Computed values

When H at a vacancy trap on the Mo sublattice of cubic AlMo₃ [Pm3̄n, cubic] is calculated with RPBE on rescaled r2SCAN geometries (remark: not checked against measurements), the base-10 logarithm of the number of vacancies per host atom needed to bind half of the hydrogen atoms at 100 °C is -11.6, the base-10 logarithm of the number of vacancies per host atom needed to bind half of the hydrogen atoms at 400 °C is -6.5 and the base-10 logarithm of the number of vacancies per host atom needed to bind half of the hydrogen atoms at 800 °C is -4.1. When GaSe monolayer, free-standing, with one top-side Se point vacancy and one Ir atom is calculated with rev-vdW-DF2 on r2SCAN+rVV10 geometries (remark: not checked against measurements; assumes that the spin changes freely; leaving the opening costs more), the barrier to cross the sheet from its most stable binding site is 5.65 eV. We ran HSE06 on r2SCAN+rVV10 geometries on the antipolar Pbca phase of ZrO₂ with Cd substituted on 9.38% of the cation sites and 4.69% of the O sites vacant for charge compensation (unstressed, disorder represented by a single Zr₂₉Cd₃O₆₁ quasirandom cell) (remark: not checked against measurements; the polar phase is strongly distorted) and found that its energy difference from the polar Pca2_1 phase, E − E(Pca2_1) is -19.2 meV per formula unit. When an O atom (bonded to 2 In, 1 Ga and 1 Zn; 2.63 Å from the defect) at an O vacancy (charge +2; the missing O was bonded to 1 In, 1 Ga and 2 Zn; nearest metals Ga at 1.9 Å, In at 2.1 Å, Zn at 2.5 Å, Zn at 2.5 Å and In at 3.7 Å) in amorphous InGaZnO4 (cooled at 3 K/ps) is calculated with r²SCAN (remark: not checked against measurements; a learned potential made the glass; without the cell's charged background, about 0.2 eV higher per unit of positive charge; with the core hole its sign may differ), the ΔEB(O 1s, initial state) with respect to the pristine-film O average is 0.58 eV and the initial-state contribution to the O 1s binding energy shift, referenced to the same atom with no defect present is 0.50 eV. When interstitial N paired with F substituting for Cu in cubic copper [Fm3̄m, cubic] (supercell of 108 sites, d_pair = 3.21 Å, no host neighbors in common, CN(N–Cu) = 6) is calculated with r²SCAN, the change in total relaxation volume on association of the two defects is -0.4 Å^3, the largest displacement among the host lattice atoms is 0.18 Å, the partial charge on fluorine from Bader analysis is -0.75 e, the shortest F-Cu interatomic distance is 2.26 Å, the distance of the fluorine atom from its nominal lattice position is 0.39 Å and the partial charge on nitrogen from Bader analysis is -1.21 e. When an ordered monolayer of the thiol C2H6S (R-SH → RS* + ½ H2, R = ethyl) on bare (111)-oriented nickel surface is calculated with r2SCAN+rVV10 on rev-vdW-DF2 geometries (remark: this kind of calculation missed its lab check), the surface density that minimises the energy per adsorbed molecule (3.85, 4.81 and 5.5 compared) is 4.81 molecules/nm². When C replacing O next to C replacing O in monoclinic hafnium(IV) oxide [P2₁/c, monoclinic] (charge +2, on the O site with 3 Hf at 2.04 to 2.14 Å, atom: C with 1 C at 1.25 Å and 3 Hf at 2.35 to 2.69 Å, part of the defect) is calculated with PBEsol ΔSCF on r2SCAN geometries (remark: such values missed their lab check), the C 1s core-level shift with respect to the carbon interstitial in the +4 charge state is -7.55 eV. When the band of the antisymmetric deformation of CH3 bonded to C (mixed with the antisymmetric deformation of CH3 bonded to O; 4 modes per cell) at the reacting site after the step O-H* + Hf(MeCp)2Me(OMe) → O-Hf(MeCp)2(OMe)* + CH4 on hydroxylated α-Al2O3(0001), with 15.3 bridging OH per nm² (1.4 nm² cell) is calculated with r2SCAN+rVV10 (remark: such values missed their lab check in r2SCAN+rVV10; the product may have lower forms), the harmonic band position averaged over modes with intensities as weights is 1479 cm-1 and the vibrational wavenumber in the harmonic approximation with hydrogen exchanged for deuterium is 1061 cm-1. We ran RPBE//r2SCAN+rVV10 on the reaction SiCl2(g) + H* → SiHCl2* (insertion in a surface bond) at a surface Si atom on unrelaxed (coherent) Si₀.₇₅Ge₀.₂₅(001)-(2×1) layer with the in-plane lattice of Si, −1.0% strain, H-terminated surface (cell cross-section 2.36 nm² parallel to the surface) (remark: not checked against measurements; one random arrangement of the alloy) and found that its ΔE_ads before reaction (negative if bound) is 0.29 eV and its energy of reaction, from isolated reactants to product is -1.18 eV. When Ru(acac)(CO)₂/Ru(0001) (acac: acetylacetonate) is calculated with rev-vdW-DF2, the Bader net charge Q_ads is -1.09 e, the work-function difference between the surface with and without the adsorbate, one adsorbate per 1.59 nm² is -0.27 eV and the highest harmonic vibrational frequency of the adsorbate is 3028 cm-1. When F replacing O next to a La vacancy in hexagonal lanthanum sesquioxide (most favourable atomic arrangement for each defect charge) is calculated with DD-r2SCAN (remark: the supercell may bias an open shell's anisotropy; not checked against measurements), the dE_f/dε_∥ ((001) biaxial strain, tension positive, charge state -3, EF = E_VBM) is -152 meV/%, the strain derivative of the defect formation energy for uniaxial stress along [100] (tensile strain positive), charge state -3, EF at the VBM, minimum over defect orientations is -29 meV/% and the max ∂E_form/∂ε for [100] uniaxial stress, tension positive, maximum taken over orientations, charge state q = -3, εF = VBM is -29 meV/%. We ran r2SCAN ΔSCF on r2SCAN+rVV10 geometries on an Al atom (bonded to 2 C and Cl, and to O of the surface) of intact adsorbed AlMe2Cl on amorphous SiO₂ with a surface OH density of 4.1 nm⁻² (at a coverage of 0.69/nm²) (remark: its lab check passed, but had no case like this; one small patch, and a learned potential made the glass; the surface is metastable, as it has a lower form; its calibration, in a metal, may not carry over) and found that its Al 2p3/2 core-level binding energy (CLBE, from the surface's pre-adsorption vacuum level, aligned to one measured peak) is 78.85 eV. When the ligand detachment step on Al₃Ta(110) with Al termination (Ta(CH₃CH(CH₂)CH₃)I4* → TaI₄* + CH₃CH(CH₂)CH₃*) is calculated with harmonic transition-state theory on optB88-vdW//rev-vdW-DF2 (remark: the same calculation in rev-vdW-DF2 missed its lab check on barriers), the lg(k_fwd/s⁻¹) at 200 °C is 11.1, the lg(k_fwd/s⁻¹) at 300 °C is 11.4, the lg(k_fwd/s⁻¹) at 400 °C is 11.6 and the log10 of the site-normalized backward rate constant in s⁻¹ at unit coverages, 300 °C is 0.8. We ran scalar-relativistic LDA on an isolated pair of neutral Al and Ge atoms (lowest electronic state found, spin-unrestricted) (remark: unlike r2SCAN's) and found that its twice the total spin projection (2S_z) at 0.2 Å is 1. When the reaction Al(CH3CH(CH2)CH3)2(CH2CHCH2)* → Al(CH3CH(CH2)CH3)(CH2CHCH2)* + CH3CH(CH2)CH3* on Al/Co-terminated CoAl(110) is calculated with rev-vdW-DF2 (remark: this method missed its lab check; a bond is so stretched that an adsorbate may be little more than its pieces; the program warned about an electronic state), the forward barrier Ea,fwd, referenced to the adsorbed reactant is 0.36 eV. When rutile TiO2 with 4 Al for Ti and 2 O vacancies in 12 formula units (one quasi-random cell, stress-free, space group Pm) is calculated with DD-PBE0 on r2SCAN+rVV10 geometries (remark: not checked against measurements), the calculated energy band gap is 3.8 eV.